Calculated properties

At the DFT-PBEsol level, Sr2HfTiO6 (space group Pmm2) (+1.5% biaxial strain in the (010) plane) (remark: doubtful) shows a harmonic average of the effective mass of holes over crystal directions of 1.356 m_0.

At the DFT-PBE level, NaLaZr₂O₆ (space group Amm2) shows a harmonic average of the effective mass of holes over crystal directions of 1.485 m_0.

At the DFT-PBEsol level, Ga₅Al₃N₈ (space group Cm) (+2% uniaxial strain along [001]) shows a harmonic average of the effective mass of holes over crystal directions of 0.549 m_0, a strain energy per atom of 3.491 meV/atom and a tension-positive uniaxial stress of 5.185 GPa.

At the DFT-PBEsol level, Zr3Si3N8 (space group R3) shows a harmonic average of the effective mass of holes over crystal directions of 1.495 m_0.

According to PW91, WSSe (space group P6̄m2) (-3% biaxial strain in the (0001) plane) has a harmonic average of the effective mass of holes over crystal directions of 0.674 m_0.

According to PBEsol+U, Zn₂Sn₂P₃As (space group C2) (-1% biaxial strain in the (010) plane) has a harmonic average of the effective mass of holes over crystal directions of 0.142 m_0.

At the vdW-DF2 level, Si₂GeO₆ (space group C222) (+0.75% biaxial strain in the (001) plane) (remark: doubtful) shows a harmonic average of the effective mass of holes over crystal directions of 2.748 m_0.

At the DFT-r2SCAN level, Cu₃NbSe₂S₂ (space group Cmm2) (+0.5% biaxial strain in the (001) plane) shows a harmonic average of the effective mass of holes over crystal directions of 0.694 m_0, a strain energy per atom of 0.254 meV/atom and an average in-plane stress (tensile positive) of 0.534 GPa.

At the SCAN level, Cu₂InGaO₄ (space group P3̄m1) (remark: doubtful) shows a harmonic average of the effective mass of holes over crystal directions of 2.997 m_0.

At the DFT-PBEsol level, Mg₃ZnO₄ (space group P3m1) (+3% biaxial strain in the (11-20) plane, other dimensions held) shows a harmonic average of the effective mass of holes over crystal directions of 0.994 m_0, a strain energy per atom of 16.52 meV/atom and an average in-plane stress (tensile positive) of 7.283 GPa.

At the optB88-vdW level, WMoSe₂Te₂ (space group P6̄m2) (remark: doubtful: the gap is so narrow that the bands may be inverted) shows a harmonic average of the effective mass of holes over crystal directions of 0.662 m_0.

According to DFT-PBE, zinc-blende AlN (-2% biaxial strain in the (111) plane) (remark: doubtful) has a harmonic average of the effective mass of holes over crystal directions of 0.669 m_0.